| compound | space group | method | remark | highest zone-center phonon [cm-1] |
|---|---|---|---|---|
| ScIn2YN4 | Pmm2 | SOGGA | without LO-TO splitting | 603 |
| PdPtBi2O8 | P2/m, no. 10 | PET-OMat-S (machine-learned potential) | without LO-TO splitting | 596 |
| ordered HgSe0.375Te0.625 | P3m1, no. 156 | Stillinger-Weber (force field) | without LO-TO splitting | 204 |
| Cs3Au2I | P4/mmm | PBEsol | without LO-TO splitting | 81 |